formula	space group	theory	remark	ΔH_f [eV atom⁻¹]
Ge1 Pd2	No. 139	r2SCAN+SOC	-	-0.44
B2 Lu1 Ru3	No. 191	r²SCAN	-	-0.51
Bi3 Rb3 S1 Se3 Te2	No. 8	PBEsol+D3	doubtful: it includes the strain energy of another functional's geometry	-0.73
NaSe2F2	C2/m	r²SCAN	-	-1.39
Ga3 In1 P1 Sb3	No. 8	DFT-LDA	-	0.04
Mg1 O6 Sn1 Y2	No. 148	SevenNet-0 (machine-learned potential)	-	-2.79
ScHOSe	P21/m	r2SCAN+D3(BJ)	doubtful: it includes the strain energy of another functional's geometry	-2.04
Ag1 Sn1 Ti1 Zn1	No. 99	GAM	-	-0.08
Hf1 Zn5	No. 65	r2SCAN-L	-	-0.11
HfZr3N4	Pmmm	DFT-LDA	doubtful: it includes the strain energy of another functional's geometry	-2.19
I2 Sr2 Te1	No. 164	vdW-DF-cx	-	-2.09
Ni4 Pt1 Zr1	No. 216	HSE	-	-0.45
B6 Mg1 Ti2	No. 191	HSE	-	-0.76
Ca1 O6 Sn2 Sr1	No. 44	DFT-LDA	doubtful: it includes the strain energy of another functional's geometry	-2.59
Ga2 Lu1 Te6 Y1	No. 8	rVV10	-	-0.78
Al2 Ba4 Mg3 Zn1	No. 8	DFT-LDA	-	-0.13